Simulation summary

PBE predicts that K₂BaSi₄ (space group Ima2, No. 46) ((001) plane strained biaxially by +1.5%, remaining dimensions unchanged) has an average distance from each atom to its closest neighbor of 2.821 Å, a shortest Si–neighbor distance in the first coordination shell of 2.412 Å and a longest Si bond length in the first coordination shell of 2.468 Å. PBE+D3(BJ) predicts that AuHO (space group Aem2) (-2.4% biaxial strain in the (100) plane) has a total energy per atom referenced to zero strain of 3.470 meV/atom and an average in-plane stress (tensile positive) of -1.664 GPa. LDA predicts that KLiTa₂O₆ (space group C2, No. 5) ((010) plane strained biaxially by +2%, remaining dimensions unchanged) has a conduction-band effective mass of 2.09 m_e. PBEsol gives Zr₃Ge₃N₈ (space group R3, No. 146) a density of 5.743 g/cm³, an average distance from each atom to its closest neighbor of 1.906 Å, an a of 9.408 Å, a c of 6.830 Å and a mean bond length between the Zr site and its 4 nearest neighbours of 2.114 Å. PBEsol predicts that HfZr₃TiN₅ (space group Cm, No. 8) has an a of 10.50 Å, a unit-cell edge length b of 3.173 Å, a c of 7.765 Å, a density of 8.409 g/cm³, an average distance from each atom to its closest neighbor of 2.206 Å and a lattice angle β of the conventional cell of 119.5 °. PBEsol predicts that InCu₃O₂ (space group R3̄m, No. 166) has a volume of 15 Å^3/atom. PBEsol predicts that a two-dimensional (2D) nanosheet of ordered Sn₀.₅Ge₀.₅Te₂ has a N(E) within ~0.2 eV of EF of 0.643 states/eV per atom. PBE predicts that BaAlSiH (space group P3m1) (+1% biaxial strain in the (0001) plane, other dimensions held) has a conduction-band effective mass of 0.33 m_e.